DFT results

otherwise H-terminated Ge(001)-2×1, band of the Ge-Si stretch of SiH3 bonded to Ge (2 modes per cell) at the reacting site after the step Si2H6(g) → SiH3* + SiH3* (at the two atoms of one dimer (bare Ge and bare Ge)), cell covering 2.6 square nanometres / PBEsol (remark: not checked against measurements; the product may have lower forms) / infrared band strength per cell for out-of-plane polarisation 0.0 km/mol
a-InGaZnO (In:Ga:Zn = 10:1:1), O atom (bonded to 2 In and 1 Ga at 1.88 to 2.40 Å), quenched sample no. 4, free of defects / r2SCAN with semicore states (remark: such values missed their lab check; a learned potential made the glass) / nuclear quadrupole coupling constant C_Q of ¹⁷O 3.64 MHz
Si2W (space group I4/mmm, no. 139), C11b, [100](013) shear, all other σij = 0 / PBEsol (remark: the same calculation in r2SCAN missed its lab check) / ideal shear strength τ_max (first peak of true stress vs. strain) 29.0 GPa
gas-phase reaction GaH3 → GaH2 + H / ωB97M(2)//PBE0-D3(BJ) (remark: not checked against measurements) / BDE at 298 K 339.2 kJ mol⁻¹
4-atom Ag cluster on the bare GaN(10-10) surface, lowest total energy among the structures sampled, no cluster-surface reaction / r2SCAN+rVV10 (remark: this method missed its lab check) / average adatom–adatom binding energy per atom of the cluster, isolated-adatom reference (positive = attractive) 0.65 eV / detachment energy of one atom to an isolated adatom 0.86 eV / ΔE per atom relative to bulk metal 0.83 eV / per-atom atomization energy of the supported cluster, to free atoms and the bare surface 2.35 eV / dissociation energy into adsorbed 2-atom and 2-atom clusters 0.53 eV
amorphous indium gallium oxide with an atomic In:Ga ratio of 1:5, O atom (bonded to 3 Ga; 3.86 Å from the defect) at an O vacancy holding one H (charge +1; as H on metal; the missing O was bonded to 3 Ga; nearest metals Ga at 1.8 Å, Ga at 2.2 Å, Ga at 2.3 Å, Ga at 2.8 Å and Ga at 3.4 Å) / HSE06 on r2SCAN geometries (remark: such values missed their lab check; a learned potential made the glass) / nuclear quadrupole coupling constant C_Q of ¹⁷O 3.65 MHz
a-InGaZnO (In:Ga:Zn = 5:1:3), O atom (bonded to 4 In at 2.14 to 2.27 Å), quenched sample no. 3, free of defects / HSE06 on r2SCAN geometries (remark: such values missed their lab check; a learned potential made the glass) / nuclear quadrupole coupling constant C_Q of ¹⁷O 0.53 MHz
SiO on the (211) surface of rhodium / rev-vdW-DF2 (remark: this method missed its lab check on binding energies) / harmonic ΔG_ads at 200 °C, 10 Pa -2.69 eV / harmonic ΔG_ads at 300 °C, 10 Pa -2.44 eV / harmonic ΔG_ads at 400 °C, 10 Pa -2.19 eV
polar o-phase (Pca21) Hf0.5Zr0.5O2(001) capacitor with SrO-terminated SrVO3(001) top and bottom electrodes shorted together, 8 cation planes thick, ordered alloy, cubic perovskite SrVO3 strained to fit the film, abrupt single-domain model, polarization counted from cubic fluorite / r2SCAN+rVV10 (remark: not checked against measurements; the electrode is strained by up to 6.8%; sensitive to spin) / internal electric field along the film normal (positive along the polarization) 2.0 MV/cm
gas-phase reaction P(NHtBu)3 → P(NHtBu)2 + NHtBu / PBE0-D3(BJ) (remark: not checked against measurements) / BDE at 298 K 299.9 kJ mol⁻¹ / molar reaction entropy Δ_rS_m at 298 K and 1 bar 226 J/(mol K)
NZr (space group Fm-3m, no. 225), vacancies created by randomly removing Zr atoms, 24% of Zr sites, equivalent to 12.0 per 100 total lattice sites / PBEsol / mass density 5.87 g cm⁻³ / volume dilatation referred to a perfect lattice of as many sites (uncertain by no less than 0.5 percentage points) -0.3 %
AlN glass, reaction Al-N + HBr → Al-Br + H-N of one molecule with one Al-N bond, for a single typical 1.9 Å bond, target Al 4-fold coordinated by N, leaving N 4-fold by Al at 112°, 116° and 121° to the bond / r2SCAN on r2SCAN+rVV10 geometries (remark: the same calculation in r2SCAN+rVV10 missed its lab check on reaction energies; a learned potential made the glass; other bonds change too; the search is unsure in glasses with a metal; the molecule falls apart with no barrier; the attacked bond doesn't fully break) / overall reaction energy from the free gas molecule and guest-free glass to the product (negative if downhill) 4.01 eV